- ordered Ga₀.₈Al₀.₂Sb [I4̄m2, #119], Se substitutional on Sb (site 1 of 3), 1 in 15: r2SCAN meta-GGA lattice constant a 4.342 Å, lattice constant c 30.66 Å, mean distance from the doped site to its 4 nearest neighbours 2.610 Å, change in volume per atom -0.213 %
- copper(I) dicyanamide [Cmcm, #63], As substitutional on Cu, 1 in 6: r2SCAN+D3(BJ) lattice constant a 3.324 Å, lattice constant b 5.761 Å, lattice constant c 16.12 Å, mean distance from the doped site to its 2 nearest neighbours 2.068 Å, change in volume per atom 1.249 %